Computed values

LDA gives Bi2VSbO8 (space group I-4) (1 + 1 superlattice) a calculated energy gap of 2.39 eV.
HSE06+D3(BJ) gives a 2D sheet of AsSe3Sn (two layers, turned 180°, Se over a deeper Se) a calculated energy gap of 0.00 eV.
GGA-PBEsol gives tetragonal zircon BiO4V (space group I4_1/amd, No. 141) a calculated energy gap of 2.59 eV.
HISS predicts that AlSn2Y2 (space group Immm, No. 71) has a calculated energy gap of 0.00 eV.
r²SCAN predicts that InNb4Ti (space group Amm2, No. 38) has a calculated energy gap of 0.00 eV.
HSE predicts that CaNaSb (space group F-43m, No. 216) has a calculated energy gap of 2.20 eV.
HSE06+D3 predicts that a 2D sheet of CaIMgSb (two layers, turned 180°, I over Ca) has a calculated energy gap of 2.08 eV.
HSE predicts that CNO2Ti4 (space group P4/mmm, No. 123) (1 + 1 superlattice) has a calculated energy gap of 0.00 eV.
HSE gives Te2TiZr (space group P-6m2, No. 187) (3 + 3 superlattice) a calculated energy gap of 0.00 eV.
GGA-PBEsol predicts that TaSbRh6 (space group P4/mmm) (2 + 2 superlattice) has a calculated energy gap of 0.00 eV.
HSE predicts that Al2AsPRb2 (space group P2/m, No. 10) (1 + 1 superlattice) has a calculated energy gap of 1.10 eV.
TPSS predicts that Hf2IrPdSi2 (space group Pmc2_1, No. 26) (1 + 1 superlattice) has a calculated energy gap of 0.00 eV.